Calculated properties

Formula & Symmetry & System & Theory & Remark & Surface formation energy [J m-2] \\
\hline
RuCoNi (100) & C2/m, no. 12 & 10.5 Å thick film & MACE-MPA-0 (machine-learned potential) & - & 2.5 \\
Au2In3 & P63/mmc & (0001) surface, 6.6 Å film & r2SCAN & - & 0.6 \\
Hf$_{4}$TiC$_{5}$ (100) & I4/m, no. 87 & 10.8 Å thick film & PBEsol & - & 2.7 \\
Mg3RhAl3Si2 & P-62m & (10-10) surface, 11.6 Å film & PET-MAD-S 1.6 (machine-learned potential) & - & 1.1 \\
Mg4Sc5Ni & P4/mmm & (101) surface, 12.6 Å film & r2SCAN+rVV10 & doubtful: it includes the strain energy of another functional's geometry & 1.4 \\
Al$_{2}$GeTe (110) & I-42d, no. 122 & 6.3 Å thick film & PET-OMat-S (machine-learned potential) & - & 0.5 \\
D1a TiCu$_{4}$ (100) & - & 5.8 Å thick film & PBEsol & - & 2.4 \\
Ca$_{4}$PtAu (101) & P4/mmm, no. 123 & 8.1 Å thick film & vdW-DF-C09 & - & 0.8 \\
Mg$_{8}$PdAu$_{2}$ (001) & Immm, no. 71 & 18.7 Å thick film & HSEsol & doubtful: it includes the strain energy of another functional's geometry & 1.0 \\
PtAu$_{8}$ (001) & I4/mmm, no. 139 & 8.1 Å thick film & r2SCAN & - & 1.2 \\
MgZn2O3 & P-3m1 & (11-20) surface, 7.5 Å film & PET-OMat-S (machine-learned potential) & - & 1.6 \\
Au$_{8}$Ag$_{3}$In$_{2}$ (110) & Cmmm, no. 65 & 14.0 Å thick film & AM05 & doubtful: it includes the strain energy of another functional's geometry & 1.0 \\